| Compound | Space group | Theory | Result | experiment |
|---|---|---|---|---|
| trigonal KPt(PO4)2 | #147 | r2SCAN | states at the Fermi level 0.25 per eV per atom | - |
| monoclinic PbGdAgSe3 | #11 | r²SCAN+rVV10 | electrons per atom (filled shells, Ag 4d) 9.8; band centre from the valence band top (filled shells, Ag 4d) -3.87 eV; electrons per atom (filled shells, Pb 6s) 2.0; band centre from the valence band top (filled shells, Pb 6s) -7.35 eV; electrons per atom (filled shells, Pb 6p) 1.5; electrons per atom (filled shells, Gd 5d) 1.9 | - |
| tetragonal LaPoCl | #129 | r²SCAN+rVV10 | field gradient Vzz (Cl) 3.92 ×10²¹ V/m²; field gradient's asymmetry (Cl) 0.00; quadrupole coupling size (Cl) 7.74 MHz; highest NQR line (Cl) 3.87 MHz | - |
| monoclinic ClF | #14 | r²SCAN+rVV10 | mean electron mass 0.90 electron masses | - |
| rhombohedral Pu2Os3Si | #166 | r2SCAN | absorption of a small sphere in water (400 to 700 nm) 12 μm²/μm³; absorption of a small sphere in water (700 to 1350 nm) 3.3 μm²/μm³ | - |
| Mg4GaAl | Amm2 | r2SCAN | states at the Fermi level per eV per atom of its element (Ga 4s) 0.083; states at the Fermi level per eV per atom of its element (Ga 4p) 0.44; states at the Fermi level per eV per atom of its element (Al 3p) 0.43 | - |
| monoclinic Ca3NiPd | #11 | r2SCAN | states at the Fermi level 0.50 per eV per atom | - |
| wurtz-kesterite Li2ZnGeSe4 | - | r2SCAN | distance to the next valence band 0.02 eV | - |
| trigonal ZnS | #156 | r2SCAN | r2SCAN gap without the coupling 2.72 eV | ZnS (phase not stated): band gap = 3.68 eV (bulk, approximate value) |
| Ta2Ni | Fmmm | r2SCAN | reflectance (450 nm) 51 %; reflectance (550 nm) 62 %; reflectance (633 nm) 65 %; reflectance (650 nm) 65 % | - |
| tetragonal La3Ni2Ru | #123 | r2SCAN | energy of formation -0.17 eV per atom | - |
| monoclinic Mg2HfSnN4 | #10 | r²SCAN+SOC | valence spin splitting 0.00 meV; valence spin splitting coefficient α 0.00 eV Å; conduction spin splitting 0.00 meV; conduction spin splitting coefficient α 0.00 eV Å | - |